With r2SCAN+rVV10, we obtain for the etch step (*O)3Si(OSi(CH3)3) + H2O(g) → (*O)3Si(OH) + Si(CH3)3(OH)(g) (H2O replacing OSi(CH3)3) on amorphous SiO₂ surface with OSiMe3 and OH coverages of 2.1 and 2.1 nm⁻², respectively (reaction site: Si, initial bonds to O: 1.59, 1.61, 1.65 and 1.65 Å, bond broken: 1.59 Å, cell area: 1.45 nm²) (remark: this method missed its lab check on barriers; one patch of a glass that a learned potential made; one site of one small amorphous model) an activation energy from the adsorbed state of 1.24 eV, a relative TS energy (separated reactants = 0) of 0.83 eV, a backward activation energy E_a,b (adsorbed products as reference) of 1.10 eV and an overall E_a (max. rise from any state to a later one, incl. desorption) of 1.24 eV.